DFT results

We ran PBEsol ΔSCF on r²SCAN+rVV10 geometries on a Cl atom (in Cl4Si2; bonded to Si; one of 4 alike) of reacted Si2Cl6 (split into Cl4Si2 (on O) and 2 × Cl (on Mo)) on Mo(110), with half a layer of O in threefold hollows (2×1) (coverage 0.89 per nm²) (remark: not checked against measurements; other products may be lower) and found that its core-level Cl 2p3/2 binding-energy shift (relative to Cl bonded to Si in gaseous Si2Cl6, after adding the adsorbate-free surface's work function) is -1.29 eV.